{"formula": "Sr7LuMn8Se8O48", "sg": "P1", "xc": "r2SCAN+U", "elastic shear modulus [GPa]": 60, "E-modulus [GPa]": 155}
{"formula": "YHf2N3", "sg": "P-3m1", "xc": "DFT-r2SCAN", "surface energy for the energetically favored orientation and termination [J/m²]": 1.54, "work function ϕ of the energetically favoured termination of the easiest-to-form crystal face [eV]": 1.77}
{"formula": "Li5Ga4Al11O10N10", "sg": "Pmc21", "xc": "a calculation of effective masses (r2SCAN on HSE06's structure, without spin-orbit coupling)", "absolute CBM offset between spin channels [eV]": 0.00, "energy separation to the next conduction band at the CBM [eV]": 1.26, "smallest energy separation to the next band among states near the valence band maximum [eV]": 0.01, "mh* along the lightest direction [mₑ]": 0.60, "abs(Ev↑ − Ev↓) [eV]": 0.00, "energy separation to the next band at the valence band maximum [eV]": 0.08}
{"formula": "CdGeN2", "sg": "I-42d", "xc": "HSE06 with spin-orbit coupling where it matters, at 300 K", "hole density-of-states effective mass (HSE06) [mₑ]": 1.55}
{"formula": "HfMo2O8", "sg": "P-31c", "case": "(0001) surface", "xc": "r2SCAN+U", "surface energy per unit area [J/m²]": 0.13}
{"formula": "V9SiO25", "sg": "P-1", "xc": "r2SCAN+U", "heat of formation [eV per atom]": -2.26}
{"formula": "UPt6Sn", "sg": "P4/mmm", "case": "(100) surface plane", "xc": "RPBE", "RPBE ΔE_ads(*H) [eV]": -0.18, "RPBE ΔE_ads(*S) [eV]": -0.97, "ΔE_H* − ΔE_S* (RPBE) [eV]": 0.79}
{"formula": "Be2AlCN", "sg": "P6_3/mmc", "xc": "DFT-r2SCAN", "incompressibility [GPa]": 208}